Simulation summary

## Mn2Co4SiGe [P4/mmm, No. 123]
BEEF-vdW results
remark: doubtful: it includes the strain energy of another functional's geometry
energy of mixing from MnCo2Si and MnCo2Ge in the Fm-3m structure: 1.733 meV/atom

## Ge2Si5C(010) surface [Cm, No. 8], 9.2-Å-thick slab
HSEsol results
computed band gap: 0.52 eV

## KRb2Tl3I6 [C2/m, No. 12]
HSE06 results
remark: doubtful
hole mass (harmonic mean over directions): 1.302 m_e

## Ca2FeO3Br [P4/nmm, No. 129], free-standing 2D crystal, layer number N = 1
r2SCAN+D3(BJ) results
remark: not the ground state
density of states within about 0.2 eV of the Fermi level: 0.085 states/eV per atom
spin polarisation near the Fermi level: -25.23 %
largest spin moment on one atom: 3.752 μB